1. La4O4Se3 (space group Amm2): r2SCAN meta-GGA high-frequency dielectric constant ε∞ 7.12, ε_ion 16.6, refractive index n 2.67, birefringence 1.087, sub-bandgap reflectance 0.207, electronic contribution to the polarizability 37.3 Å³ per formula unit
2. MgTi2O2(PO4)2 (space group P21/c): r2SCAN meta-GGA high-frequency dielectric constant ε∞ 3.59, ε_ion 7.30, refractive index n 1.90, birefringence 0.156, sub-bandgap reflectance 0.096, electronic contribution to the polarizability 19.2 Å³ per formula unit
3. monoclinic CsTiP2O7 (space group P21/c): r2SCAN+U and HSE06 high-frequency dielectric constant ε∞ 2.75, ε_ion 4.59, refractive index n 1.66, birefringence 0.046, sub-bandgap reflectance 0.061, electronic contribution to the polarizability 14.3 Å³ per formula unit
4. monoclinic LiTiSi2O6 (space group C2/c): r2SCAN+U and HSE06 high-frequency dielectric constant ε∞ 3.04, ε_ion 9.09, refractive index n 1.74, birefringence 0.020, sub-bandgap reflectance 0.073, electronic contribution to the polarizability 10.3 Å³ per formula unit
5. orthorhombic Y3RuO7 (space group Amm2): HSE06 hybrid DFT high-frequency dielectric constant ε∞ 5.04, refractive index n 2.24, birefringence 0.052, sub-bandgap reflectance 0.147, electronic contribution to the polarizability 19.2 Å³ per formula unit
6. monoclinic CrH2P3O10 (space group P21/c): r2SCAN+U and HSE06 high-frequency dielectric constant ε∞ 2.58, ε_ion 2.27, refractive index n 1.61, birefringence 0.008, sub-bandgap reflectance 0.054, electronic contribution to the polarizability 15.1 Å³ per formula unit
7. monoclinic Lu2Ti4O11 (space group C2/c): r2SCAN meta-GGA high-frequency dielectric constant ε∞ 5.03, ε_ion 29.1, refractive index n 2.24, birefringence 0.203, sub-bandgap reflectance 0.147, electronic contribution to the polarizability 27.0 Å³ per formula unit
8. Sr6SbP3 (space group P21/m): r2SCAN and r2SCAN+rVV10 high-frequency dielectric constant ε∞ 6.70, ε_ion 6.55, refractive index n 2.59, birefringence 0.058, sub-bandgap reflectance 0.196, electronic contribution to the polarizability 53.1 Å³ per formula unit
9. tetragonal CuBe2GaSe4 (space group I-42m): HSE06 hybrid DFT high-frequency dielectric constant ε∞ 6.49, refractive index n 2.55, birefringence 0.018, sub-bandgap reflectance 0.190, electronic contribution to the polarizability 24.0 Å³ per formula unit
10. tetragonal BiIn2Se4 (space group P4/nnc): r2SCAN and r2SCAN+rVV10 high-frequency dielectric constant ε∞ 7.87, ε_ion 8.79, refractive index n 2.80, birefringence 0.047, sub-bandgap reflectance 0.225, electronic contribution to the polarizability 34.7 Å³ per formula unit
11. rhombohedral SrPtF6 (space group R-3m): HSE06 hybrid DFT high-frequency dielectric constant ε∞ 2.60, refractive index n 1.61, birefringence 0.096, sub-bandgap reflectance 0.055, electronic contribution to the polarizability 8.83 Å³ per formula unit
12. rhombohedral K3Cr(OH)6 (space group R-3c): r2SCAN+U and HSE06 (remark: has imaginary modes) high-frequency dielectric constant ε∞ 2.48, refractive index n 1.58, birefringence 0.052, sub-bandgap reflectance 0.050, electronic contribution to the polarizability 14.3 Å³ per formula unit, maximum polar LO phonon wavenumber 3789 cm^-1
13. orthorhombic SrSbF5 (space group Pbcm): HSE06 hybrid DFT high-frequency dielectric constant ε∞ 2.43, refractive index n 1.56, birefringence 0.039, sub-bandgap reflectance 0.048, electronic contribution to the polarizability 8.35 Å³ per formula unit
14. monoclinic SeS2 (space group C2): r2SCAN and r2SCAN+rVV10 high-frequency dielectric constant ε∞ 6.53, ε_ion 0.32, refractive index n 2.56, birefringence 0.902, sub-bandgap reflectance 0.191, electronic contribution to the polarizability 11.8 Å³ per formula unit
15. Sn2WO5 (space group P21/c): r2SCAN and r2SCAN+rVV10 high-frequency dielectric constant ε∞ 5.41, ε_ion 17.7, refractive index n 2.33, birefringence 0.268, sub-bandgap reflectance 0.159, electronic contribution to the polarizability 18.6 Å³ per formula unit
16. triclinic FeSi4As4 (space group P1): HSE06 hybrid DFT high-frequency dielectric constant ε∞ 14.3, refractive index n 3.78, birefringence 0.195, sub-bandgap reflectance 0.338, electronic contribution to the polarizability 31.4 Å³ per formula unit